Calculated properties

B2NP (P-6m2) by PBE+D3(BJ) => volume per atom 12.1 Å3/atom
ZrSn2S3Se3, 2D sheet by r2SCAN => ionization energy 6.46 eV